Calculated properties

formula; space group; case; theory; remark; result
Sc2Ta3Hg2C4; P63/mmc, No. 194; -; r2SCAN meta-GGA; -; formation energy -0.65 eV atom⁻¹
In2Bi; P63/mmc, No. 194; -; r2SCAN+rVV10; -; "shear elastic modulus 11 GPa; Young's modulus 32 GPa"
SrRhAl4; Cmcm, No. 63; (011) surface plane; r2SCAN meta-GGA; -; surface energy γ 1.08 J m-2
dimanganese arsenide; R-3m, No. 166; -; r2SCAN meta-GGA; -; "mass per unit volume 6.27 g/cm^3; decomposition energy ΔEd (compound minus competing phases) 97 meV atom⁻¹; cohesive energy Ec 3.38 eV atom⁻¹; D(EF) 0.48 per eV per atom"
Ag32O16N16SeS7; P1, No. 1; -; r2SCANh; -; mean atomic volume 15.2 Å³/atom
AcCoSi; P213, No. 198; (110) surface plane, ISPIN = 1; r2SCAN meta-GGA; -; surface energy γ 1.21 J m-2
IrZn; C2/m, No. 12; ISPIN = 1; r2SCAN meta-GGA; -; "mass per unit volume 15.40 g/cm^3; cohesive energy Ec 4.51 eV atom⁻¹; D(EF) 0.258 per eV per atom"
Fe3GaB4; Pmmm, No. 47; -; r2SCAN meta-GGA; -; "maximum on-site magnetic moment 2.30 Bohr magnetons; magnetization 0.92 T; magnitude of the spin polarisation of the Fermi-level density of states 2 %; energy of the lowest non-ferromagnetic order relative to the ferromagnetic state 19 meV per magnetic atom"
ZnAlPSe; Pmn21, No. 31; Cu-on-Zn substitution (CuZn); the study of a defect (r2SCAN, against HSE06's band edges, with one trapped carrier's self-interaction removed); -; mid-gap defect formation energy in the most favourable chemical-potential limit 0.18 eV
ScSCl; Pmmn, No. 59; -; vdW-DF3-opt2; -; magnetic moment 0.00 Bohr magnetons per atom
InTiSbO6; P312, No. 149; -; r2SCAN meta-GGA; -; magnetic moment 0.00 Bohr magnetons per atom
GeSb2Br2; P-3m1, No. 164; -; DD-r2SCANH with spin-orbit coupling; -; Eg^dir − Eg (DD-r2SCANH) 0.00 eV
bismuth oxyselenide; I4/mmm, No. 139; -; HSE06 hybrid DFT; -; computed energy gap 1.10 eV
KNb4Si8N16; P-6m2, No. 187; (0001) surface plane; r2SCAN meta-GGA; -; IP 1.49 eV
TmSbO4; P-1, No. 2; -; HSE06 hybrid DFT; 4f levels left out; "computed Eg (direct) 4.36 eV; computed Eg^SOC 4.29 eV"
Hf9Hg5C8; C2/m, No. 12; face: (1 1 -11); r2SCAN meta-GGA; -; "surface energy weighted by Wulff facet area fractions 0.60 J m-2; proportion of the equilibrium particle surface occupied by the dominant facet type 79 %; flatness of the Wulff construction 6.81; elongation of the Wulff shape 1.2; Wulff crystal sphericity 0.50; nanoparticle formation energy (size 5 nm) -0.676 eV atom⁻¹"
MgRe2N4; Pnnm, No. 58; -; r2SCAN meta-GGA; -; "shear elastic modulus 140 GPa; Young's modulus 346 GPa"
monoclinic gallium(III) oxide; -; -; DD-r2SCANH with spin-orbit coupling; -; Eg^dir − Eg (DD-r2SCANH) 0.00 eV
Ga33O47; Pm, No. 6; -; r2SCAN meta-GGA; -; formation energy -2.02 eV atom⁻¹
In2Hf3S6; P-31m, No. 162; -; r2SCAN meta-GGA; -; "mass per unit volume 5.95 g/cm^3; decomposition energy ΔEd (compound minus competing phases) 64 meV atom⁻¹; cohesive energy Ec 5.20 eV atom⁻¹; D(EF) 0.31 per eV per atom"
NaTaN2; I-42d, No. 122; -; HSE06 hybrid DFT; -; computed Eg (direct) 3.87 eV
NaSrSiTe; P-4; -; HSE06 hybrid DFT; -; "computed Eg (direct) 1.07 eV; computed Eg^SOC 0.80 eV"
ordered WTe0.5Se1.5; R3m, No. 160; -; r2SCAN meta-GGA; -; "mass per unit volume 8.70 g/cm^3; decomposition energy ΔEd (compound minus competing phases) 20 meV atom⁻¹; cohesive energy Ec 4.77 eV atom⁻¹"
LiAlSi2N4; Pmn21, No. 31; -; r2SCAN meta-GGA; -; "shear elastic modulus 127 GPa; Young's modulus 313 GPa"
Zr3Co39Ga38; P4/m; -; r2SCAN meta-GGA; -; computed energy gap 0.00 eV
LiVO2(OH)2; P1; (110) surface; r2SCAN+rVV10; may be polar; surface energy γ 0.46 J m-2
MoSiO5; P212121; -; r2SCAN+U+rVV10; -; formation energy -2.29 eV atom⁻¹
SrBi2S4; Pnma, No. 62; Pb-on-Bi substitution (PbBi); the study of a defect (r2SCAN, against HSE06's band edges); -; mid-gap defect formation energy in the most favourable chemical-potential limit 0.03 eV
Si15As16P2S15; P1, No. 1; -; rev-vdW-DF2; -; formation energy -0.25 eV atom⁻¹
Sc2Hf3B2C4; Cmcm, No. 63; -; r2SCAN meta-GGA; -; "shear elastic modulus 113 GPa; Young's modulus 283 GPa"
Bi4Sb3Br21; R3, No. 146; -; r2SCAN+rVV10; -; "shear elastic modulus 9 GPa; Young's modulus 22 GPa"
TiZnGa2; P4/mmm; (212) surface; r2SCAN meta-GGA; -; vacuum work function 4.27 eV